Computed values

formula & space group & method & work function Φ [eV] \\
\hline
tetragonal Sm$_5$Ir$_3$ (321) & P4/ncc & r²SCAN & 3.03 \\